compound  space group  case  functional  remark  result
cubic GaAs  -  Ta-on-Ga substitution (Ta<sub>Ga</sub>), net spin 1 μB at charge +1 and 2 μB at charge 0  HISS  such values missed their lab check  relaxation energy in charge state +1, from the equilibrium geometry of charge state 0 0.11 eV; Huang–Rhys factor in charge state +1, starting from the geometry of charge state 0 4.9; effective vibrational energy ħΩ of the charge +1 state along the +1/0 configuration coordinate 21 meV; relaxation energy in charge state 0, from the equilibrium geometry of charge state +1 0.11 eV; Huang–Rhys factor in charge state 0, starting from the geometry of charge state +1 4.8; effective vibrational energy ħΩ of the charge 0 state along the +1/0 configuration coordinate 21 meV
ordered Hf<sub>0.5</sub>Zr<sub>0.5</sub>O<sub>2</sub>  Pc  complex formed by interstitial H and a C-on-O substitution (H<sub>i</sub>–C<sub>O</sub>), on the O site with 1 Hf + 2 Zr neighbours at a mean 2.11 Å, net spin 0 μB at charge +3 and 1 μB at charge +2, in a metastable form at charge +2  HSE  it has rearranged away from the named sites; one charge is never the lowest (negative U); such values missed their lab check  relaxation energy in charge state +3, from the equilibrium geometry of charge state +2 2.64 eV; Huang–Rhys factor in charge state +3, starting from the geometry of charge state +2 38; effective vibrational energy ħΩ of the charge +3 state along the +3/+2 configuration coordinate 69 meV; relaxation energy in charge state +2, from the equilibrium geometry of charge state +3 2.29 eV; Huang–Rhys factor in charge state +2, starting from the geometry of charge state +3 50; effective vibrational energy ħΩ of the charge +2 state along the +3/+2 configuration coordinate 43 meV
4H-SiC  P63mc  Sc on Si's site next to a vacancy of Si, on the quasi-cubic site of Si and the quasi-cubic site of Si, net spin 1 μB at charge 0 and 2 μB at charge -1  DD-r2SCAN  the same atoms are lower as another defect; the spin is unsure; may be a broken-symmetry spin state; such values missed their lab check  relaxation energy in charge state 0, from the equilibrium geometry of charge state -1 0.51 eV; Huang–Rhys factor in charge state 0, starting from the geometry of charge state -1 7.5; effective vibrational energy ħΩ of the charge 0 state along the 0/-1 configuration coordinate 62 meV; relaxation energy in charge state -1, from the equilibrium geometry of charge state 0 0.42 eV; Huang–Rhys factor in charge state -1, starting from the geometry of charge state 0 7.0; effective vibrational energy ħΩ of the charge -1 state along the 0/-1 configuration coordinate 53 meV
rutile TiO<sub>2</sub>  P4<sub>2</sub>/mnm  Tc-on-Ti substitution (Tc<sub>Ti</sub>), net spin 3 μB at charge 0 and 2 μB at charge -1  HSE  depends on the cell's size; from an extrapolated curve; such values missed their lab check  relaxation energy in charge state -1, from the equilibrium geometry of charge state 0 0.82 eV; Huang–Rhys factor in charge state -1, starting from the geometry of charge state 0 20
monoclinic HfO2  P21/c  N on O's site next to N on O's site, on the O site with 4 Hf neighbours at a mean 2.20 Å and the O site with 4 Hf neighbours at a mean 2.20 Å, net spin 0 μB at charge 0 and 1 μB at charge -1, in a metastable form at charge 0  HSE  one charge is never the lowest (negative U); a lower electronic state was found; such values missed their lab check  relaxation energy in charge state 0, from the equilibrium geometry of charge state -1 2.32 eV; Huang–Rhys factor in charge state 0, starting from the geometry of charge state -1 50; effective vibrational energy ħΩ of the charge 0 state along the 0/-1 configuration coordinate 44 meV; relaxation energy in charge state -1, from the equilibrium geometry of charge state 0 3.12 eV; Huang–Rhys factor in charge state -1, starting from the geometry of charge state 0 90; effective vibrational energy ħΩ of the charge -1 state along the 0/-1 configuration coordinate 33 meV
sapphire (Al<sub>2</sub>O<sub>3</sub>)  -  complex formed by a vacant O site and a Mg-on-Al substitution (Va<sub>O</sub>–Mg<sub>Al</sub>), net spin 1 μB at charge 0 and 0 μB at charge -1  DD-r2SCAN  such values missed their lab check  relaxation energy in charge state 0, from the equilibrium geometry of charge state -1 1.70 eV; Huang–Rhys factor in charge state 0, starting from the geometry of charge state -1 25; effective vibrational energy ħΩ of the charge 0 state along the 0/-1 configuration coordinate 60 meV; relaxation energy in charge state -1, from the equilibrium geometry of charge state 0 1.64 eV; Huang–Rhys factor in charge state -1, starting from the geometry of charge state 0 25; effective vibrational energy ħΩ of the charge -1 state along the 0/-1 configuration coordinate 60 meV
monoclinic ZrO<sub>2</sub>  -  F-on-O substitution (F<sub>O</sub>), on the O site with 3 Zr neighbours at a mean 2.09 Å, net spin 0 μB at charge +1 and 1 μB at charge 0  HSE  from an extrapolated curve; such values missed their lab check  relaxation energy in charge state 0, from the equilibrium geometry of charge state +1 0.58 eV; Huang–Rhys factor in charge state 0, starting from the geometry of charge state +1 12
diamond cubic Si  -  complex formed by a substitutional C dopant and a substitutional C dopant (C<sub>Si</sub>–C<sub>Si</sub>), net spin 0 μB at charge 0 and 1 μB at charge -1  DD-r2SCAN  the spin is unsure; may be a broken-symmetry spin state; the pair isn't bound at some charges; such values missed their lab check  relaxation energy in charge state 0, from the equilibrium geometry of charge state -1 0.09 eV; Huang–Rhys factor in charge state 0, starting from the geometry of charge state -1 2.6; effective vibrational energy ħΩ of the charge 0 state along the 0/-1 configuration coordinate 35 meV; relaxation energy in charge state -1, from the equilibrium geometry of charge state 0 0.08 eV; Huang–Rhys factor in charge state -1, starting from the geometry of charge state 0 2.3; effective vibrational energy ħΩ of the charge -1 state along the 0/-1 configuration coordinate 34 meV